Simulation summary

D019 yttrium trialuminide (space group P63/mmc, no. 194), under biaxial strain of -3.6% in the (0001) plane, other dimensions fixed
functional: LDA
remark: doubtful
E_strain: 29.65 meV atom⁻¹

cubic neodymium aluminate
functional: PBEsol
remark: not the ground state
average DOS within approximately ±0.2 eV of the Fermi level: 1.512 states/eV per atom
spin polarization near the Fermi level: 100 %
largest atomic spin magnetic moment: 2.855 μB

InScAl2Se6 (indium scandium aluminum selenide) (space group Cm, no. 8)
functional: r2SCAN
volumetric mass density: 4.698 g/cc
avg. NN distance r_NN: 2.501 Å
unit-cell edge length a: 16.52 Å
b lattice parameter: 3.934 Å
lattice parameter c: 7.629 Å
conventional-cell β: 101.3 degrees

lead iron tantalate (Pb2FeTaO6) (space group Fm-3m, no. 225), ferromagnetic (001) sheets with alternating magnetization
functional: PBEsol
volume per atom: 12.7 A^3/atom

ordered Ge0.25Si0.75 (space group Pmn21, no. 31), biaxial ε_∥ = +1.5%, (001) plane
functional: r2SCAN
lowest zone-center optical phonon frequency (negative if imaginary): 107.7 1/cm

ordered Cd0.5Zn0.5Cl2 (space group P2/m, no. 10)
functional: SevenNet-0+D3(BJ) (machine-learned potential)
remark: without LO-TO splitting
highest Γ-point phonon frequency: 238 1/cm

Hf3GeO8 (space group Cmmm, no. 65)
functional: LAK
volume per atom: 10.5 A^3/atom

ordered Ta0.75Nb0.25Ni2 (space group P3m1, no. 156)
functional: PBEsol
volumetric mass density: 12.28 g/cc
avg. NN distance r_NN: 2.471 Å
unit-cell edge length a: 4.736 Å
lattice parameter c: 7.697 Å
mean Ni-site bond distance (CN = 6): 2.369 Å

TiTaW2N4 (titanium tantalum tungsten nitride) (space group P3m1, no. 156), under 4.5 GPa pressure
functional: PBE
volumetric strain: -1.809 %

TaNSe (space group C2/m, no. 12)
functional: r2SCAN
volumetric mass density: 7.426 g/cc
avg. NN distance r_NN: 2.116 Å
unit-cell edge length a: 13.21 Å
b lattice parameter: 3.825 Å
lattice parameter c: 9.721 Å
conventional-cell β: 93.95 degrees

ordered Si3.5Ge1.5C2 (space group Cm, no. 8)
functional: PBE
unit-cell edge length a: 25.16 Å
b lattice parameter: 3.357 Å
lattice parameter c: 4.876 Å
volumetric mass density: 3.800 g/cc
avg. NN distance r_NN: 2.019 Å
conventional-cell β: 101.0 degrees

KI (space group P63/mmc)
functional: PBE
unit-cell edge length a: 4.974 Å
lattice parameter c: 8.686 Å
volumetric mass density: 2.963 g/cc
avg. NN distance r_NN: 3.600 Å
shortest I nearest-neighbour distance: 3.600 Å
distance from I to its farthest first-shell neighbor: 3.600 Å
experiment: KI (B1, Fm-3m): density 3.13 g/cm³